When CH3CH(CH3)NC(CH3)(O)NCH(CH3)CH3* on Cu(111) is calculated with rev-vdW-DF2 (remark: this method missed its lab check), the formation energy (against CH4(g), NH3(g), H2O(g) and H2(g)) is 8.03 eV. When dissociative electron capture by gaseous GaF2Br to give GaF2⁻ and atomic bromine is calculated with ωB97M-V//ωB97X-D3(BJ) (remark: not checked against measurements), the thermochemical threshold energy at 0 K is 0.53 eV. When an O atom (bonded to 2 In and 2 Zn; 3.35 Å from the defect) at an O vacancy (charge +2; the missing O was bonded to 1 Ga and 2 Zn; nearest metals Ga at 2.0 Å, Zn at 2.1 Å, Zn at 2.7 Å, Ga at 3.1 Å and Ga at 3.1 Å) in InGaZnO4 quenched into the amorphous state at 3 K ps⁻¹ is calculated with LAK on r2SCAN geometries (remark: such values missed their lab check; a learned potential made the glass; the structure isn't a minimum in HSE06; includes a lasting rearrangement of the glass), the quadrupole coupling C_Q of ¹⁷O is -2.15 MHz. We ran DFT (PBEsol) on a rutile TiO2/SiO2 (001) superlattice (cation planes per layer: 3/1, stress: zero, SG Amm2, axes: ideal rutile with a ≤ b) (remark: the same calculation in r2SCAN+rVV10 missed its lab check; the cell is polar, so this may be a frozen ferroelectric's response; undoped rutile TiO2 comes out much too soft) and found that its soft-mode frequency along a is 197 cm-1, its soft-mode frequency along b is 197 cm-1, its soft-mode frequency along c is 134 cm-1, its soft-mode share of the ionic permittivity along a is 0.24, its soft-mode share of the ionic permittivity along b is 0.24 and its soft-mode share of the ionic permittivity along c is 0.67.